We ran PBE on the barium tin titanium oxide Ba<sub>2</sub>SnTiO<sub>6</sub> (Amm2, orthorhombic) (using the Pb<sub>2</sub>SnTiO<sub>6</sub> cell parameters) and found that its mean distance to the nearest neighbour is 2.129 Å and its mean distance from the Ba site to its 5 nearest neighbours is 2.856 Å. We ran WC on intermetallic Zr<sub>4</sub>PtZn (C2/m, monoclinic) (ε = +3% along [100], all other strain components zero) and found that its density of states within about 0.2 eV of the Fermi level is 0.716 states/eV per atom. We ran PBEsol on Ta<sub>3</sub>Ge<sub>4</sub>Si<sub>2</sub> (C222, orthorhombic) (-2% [001] uniaxial strain) and found that its volume is 15.1 Å³/atom. We ran MACE-MPA-0 (machine-learned potential) on YScIn2O6 (R3) and found that its volume is 13.4 Å³/atom. When the calcium titanium niobium oxide Ca<sub>2</sub>TiNbO<sub>6</sub> (P4/mmm, tetragonal) is calculated with WC (remark: doubtful: it includes the strain energy of another functional's geometry), the energy of formation is -3.01 eV/atom. When the magnesium copper gallium oxide Mg<sub>4</sub>CuGaO<sub>6</sub> (P2/m, monoclinic) is calculated with PBEsol, the energy of formation is -2.22 eV/atom. When the gallium aluminum nitride GaAl<sub>2</sub>N<sub>3</sub> (Cmc2<sub>1</sub>, orthorhombic) is calculated with r2SCAN, the mean electronic relative permittivity is 4.567. When the scandium aluminum oxide ScAl<sub>3</sub>O<sub>6</sub> (P-3m1, trigonal) ((0001)-plane biaxial strain: -3%) is calculated with PBEsol (remark: without LO-TO splitting), the top optical phonon is 842 cm-1. When ordered SnSe0.25S0.25Te0.5 (P2/m) is calculated with MACE-MPA-0 (machine-learned potential), the energy of formation is -0.36 eV/atom. We ran LDA on GeSiN2O (P21) (-1% biaxial strain in the (100) plane) and found that its calculated band gap is 4.03 eV. As measured, Ta2O5 (phase not stated) has an electronic permittivity of 4.8. When the tantalum oxide Ta<sub>2</sub>O<sub>5</sub> (Cmmm, orthorhombic) (input structure in space group P2/m) is calculated with r2SCAN, the lowest optical phonon at the zone centre (negative if imaginary) is -35.17 cm⁻¹ and the mean electronic relative permittivity is 4.885. We ran PET-OMat-S (machine-learned potential) on the gold indium antimonide Au<sub>2</sub>InSb (P4/mmm, tetragonal) (remark: doubtful: it relaxed to a cell whose proportions differ from the given one's by over 8%) and found that its volume is 22.0 Å³/atom. We ran HSE06 on SnGeSi<sub>6</sub> (Pm, monoclinic) (ε = +1.5% along [010], all other strain components zero) (remark: doubtful: the step to a band edge, which was taken from another method's bands, may not hold here) and found that its calculated band gap is 0.86 eV. We ran r2SCAN on Sn<sub>3</sub>SiGe<sub>4</sub> (P-43m, cubic) and found that its bulk modulus is 60 GPa. We ran MACE-MPA-0 (machine-learned potential) on the tantalum tungsten nitride TaW<sub>5</sub>N<sub>6</sub> (P3m1, trigonal) and found that its energy of formation is -0.25 eV/atom. We ran PET-OMat-S (machine-learned potential) on GeSi<sub>7</sub> (Amm2, orthorhombic) and found that its bulk modulus is 84 GPa.